Calculated properties

F-terminated Si(111) (one F per surface Si atom), recoil ejection of F from the surface, primary knock-on atom F in the topmost position, 1 F–Si bond to the slab, directed along the normal toward vacuum, 1.15 nm² cell, 0 K by r2SCAN molecular dynamics (remark: this method missed its lab check on differences between elements' cohesive energies; from the kinematics of one elastic head-on hit from behind, so not a sputtering threshold) => minimum He ion energy to give the threshold recoil 11.6 eV, minimum Ne ion energy to give the threshold recoil 6.66 eV, minimum Ar ion energy to give the threshold recoil 7.62 eV, minimum Kr ion energy to give the threshold recoil 11.0 eV, minimum Xe ion energy to give the threshold recoil 15.1 eV, minimum electron energy to give the threshold recoil 54.7 keV